We ran RPBE//rev-vdW-DF2 on the reaction N2H4* → 2 NH2* on Rh(111) precovered with 1.3 hfac per nm² (1.57 nm² cell, hfac: hexafluoroacetylacetonate) (remark: not checked against measurements) and found that its reaction energy (each species adsorbed separately) is -0.96 eV.
When an O vacancy with added NH near the a-HfO₂/a-In₂O₃ interface (2.0 Å deep in a-HfO₂, measured from interface 1) is calculated with HISS (remark: one site in one model; a lower state of another sort isn't counted; a lower structure may be missing; the passivant doesn't stay bonded at the defect; the defect moves or rebonds away from this site; a nearby site is lower; not checked against measurements), the passivation reaction energy (negative if exothermic) exchanging atoms with N2 molecules and H2 molecules (Fermi level at mid-gap of amorphous In2O3) is -1.34 eV and the passivation reaction energy (negative if exothermic) from NH3, releasing H2 (Fermi level at mid-gap of amorphous In2O3) is -0.12 eV.
When the reaction O-H* + Ta(NMe2)5 → O-Ta(NMe2)4* + HNMe2 (first ligand exchange) on hydroxyl-terminated β-Ga₂O₃(010), 5.8 terminal OH and 5.8 bridging OH per nm² (in-plane supercell area 1.37 nm²) is calculated with rev-vdW-DF2//r²SCAN+rVV10 (remark: r2SCAN+rVV10 missed its lab check on barriers; other bonds change too), the reverse barrier (from the adsorbed products) is 0.60 eV.
We ran r²SCAN on rescaled PBEsol geometries on a free-standing [111] nanowire (d = 0.83 nm) of cubic Co (cobalt) [Fm3̄m, cubic] (31 atoms per unit cell, T = 300 K, transport along the wire axis) (remark: not checked against measurements; a lower magnetic state may have been missed) and found that its ballistic conductance (Fermi level shifted by -0.2 eV) is 4.02 G₀, its ballistic conductance (Fermi level shifted by -0.1 eV) is 3.22 G₀, its ballistic conductance (Fermi level shifted by +0.1 eV) is 4.96 G₀ and its ballistic conductance (Fermi level shifted by +0.2 eV) is 4.94 G₀.